MACE-MPA-0 (machine-learned potential) gives β-Li$_{3}$TaO$_{4}$ (under uniaxial strain of +2% in the [001] direction) an energy relative to the unstrained structure of 1.736 meV per atom and a σ$_{uniaxial}$ (tensile > 0) of 2.769 GPa.

DFT-PBEsol predicts that α-TeO2 in P41212 (-2% uniaxial strain along [001]) has an energy relative to the unstrained structure of 2.523 meV per atom and a σ$_{uniaxial}$ (tensile > 0) of -2.773 GPa.

DFT-PBEsol gives In$_{2}$Ga$_{3}$Al$_{3}$As$_{8}$ in P3m1, no. 156 (-0.8% (10$\bar{1}$0) biaxial strain) an energy relative to the unstrained structure of 1.388 meV per atom and an avg. in-plane stress (+ = tension) of -1.100 GPa.

CHGNet 0.3.0 (machine-learned potential) predicts that Nb$_{2}$Mo$_{5}$W$_{5}$ in P2/c, no. 13 (+1% equibiaxial strain in (001), other strain components zero) has an energy relative to the unstrained structure of 5.519 meV per atom and an avg. in-plane stress (+ = tension) of 5.338 GPa.

MACE-MPA-0+D3(BJ) (machine-learned potential) gives Li$_{14}$Mn$_{2}$O$_{9}$ in P$\bar{3}$, no. 147 (+3% equibiaxial strain in (0001), other strain components zero) an energy relative to the unstrained structure of 9.015 meV per atom and an avg. in-plane stress (+ = tension) of 4.719 GPa.

SevenNet-0 (machine-learned potential) gives FeCoPd4Ni5 in Cm (+3% biaxial strain in the (001) plane) an energy relative to the unstrained structure of 8.480 meV per atom and an avg. in-plane stress (+ = tension) of 2.632 GPa.

DFT-PBEsol gives Lu2AlNbO7 in Cm (+1.6% biaxial strain in the (001) plane) an energy relative to the unstrained structure of 4.116 meV per atom and an avg. in-plane stress (+ = tension) of 3.079 GPa.

PET-OMat-S (machine-learned potential) gives NiFe$_{2}$Se$_{4}$ in C2/m, no. 12 (-2.25% (001) biaxial strain) an energy relative to the unstrained structure of 8.718 meV per atom and an avg. in-plane stress (+ = tension) of -3.740 GPa.

DFT-PBEsol predicts that Ag$_{5}$Au$_{2}$ in I4/mmm, no. 139 (+1% (100) biaxial strain) has an energy relative to the unstrained structure of 2.256 meV per atom and an avg. in-plane stress (+ = tension) of 2.123 GPa.

CHGNet 0.3.0 (machine-learned potential) gives Ag3Cd2AsO6 in C2/m (+1.2% shear strain between [010] and [100]) an energy relative to the unstrained structure of 0.162 meV per atom and a shear stress τ of 0.286 GPa.

SG4 predicts that chalcopyrite ZnSnP$_{2}$ (+3% (110) biaxial strain) has an energy relative to the unstrained structure of 17.93 meV per atom and an avg. in-plane stress (+ = tension) of 4.261 GPa.

PET-MAD-S 1.6 (machine-learned potential) gives Pb$_{3}$SnSe$_{3}$Te in Amm2, no. 38 (-3% (001) biaxial strain) an energy relative to the unstrained structure of 14.09 meV per atom and an avg. in-plane stress (+ = tension) of -2.538 GPa.

DFT (r2SCAN) gives In$_{7}$NAs$_{6}$ in R3m, no. 160 (+0.8% (0001) biaxial strain) an energy relative to the unstrained structure of 1.164 meV per atom and an avg. in-plane stress (+ = tension) of 0.945 GPa.

DFT-PBEsol gives SiC$_{2}$N$_{4}$ in Pn$\bar{3}$m, no. 224 (+3.6% (111) biaxial strain) (remark: doubtful: two programs disagree under PBEsol) an energy relative to the unstrained structure of 4.695 meV per atom.

DFT-PBEsol gives In$_{6}$AlP$_{5}$Sb$_{2}$ in R3m, no. 160 (-1.2% (0001) biaxial strain) an energy relative to the unstrained structure of 3.011 meV per atom and an avg. in-plane stress (+ = tension) of -1.475 GPa.

PET-OMat-S (machine-learned potential) gives Fe$_{2}$CoNi$_{5}$ in Pmmm, no. 47 (under uniaxial strain of -2.4% in the [001] direction) an energy relative to the unstrained structure of 2.707 meV per atom and a σ$_{uniaxial}$ (tensile > 0) of -3.225 GPa.

SevenNet-l3i5 (machine-learned potential) predicts that CuZr in Cm, no. 8 (under uniaxial strain of -3% in the [001] direction) has an energy relative to the unstrained structure of 2.005 meV per atom and a σ$_{uniaxial}$ (tensile > 0) of -1.194 GPa.

SOGGA gives SrGaSiH in P3m1, no. 156 (+2.4% equibiaxial strain in (10$\bar{1}$0), other strain components zero) an energy relative to the unstrained structure of 8.114 meV per atom and an avg. in-plane stress (+ = tension) of 2.953 GPa.

DFT (LDA) predicts that Ba$_{3}$SrMg$_{4}$ in P4/mmm, no. 123 (under uniaxial strain of -1.5% in the [001] direction) (remark: doubtful) has an energy relative to the unstrained structure of 0.277 meV per atom.

r2SCAN+D3(BJ) predicts that InSiTe3 in P-31m (-0.5% biaxial strain in the (0001) plane) has an energy relative to the unstrained structure of 0.500 meV per atom and an avg. in-plane stress (+ = tension) of -0.508 GPa.

GFN1-xTB (tight binding) predicts that GeSi5 in P3m1 (-2.4% uniaxial strain along [11-20]) has an energy relative to the unstrained structure of 5.143 meV per atom and a σ$_{uniaxial}$ (tensile > 0) of -3.097 GPa.

PET-OMat-S (machine-learned potential) gives Y3Ge7 in Cmmm (+3.6% biaxial strain in the (001) plane) an energy relative to the unstrained structure of 18.69 meV per atom and an avg. in-plane stress (+ = tension) of 3.727 GPa.

SevenNet-l3i5 (machine-learned potential) gives BaCa$_{5}$O$_{6}$ in C2/m, no. 12 (-1.5% (001) biaxial strain) an energy relative to the unstrained structure of 4.182 meV per atom and an avg. in-plane stress (+ = tension) of -2.925 GPa.

DFT-PBEsol predicts that In$_{8}$NAs$_{7}$ in R3, no. 146 (strained +1.5% in shear between [1$\bar{1}$00] and [0001]) has an energy relative to the unstrained structure of 0.438 meV per atom and a shear stress τ of 0.380 GPa.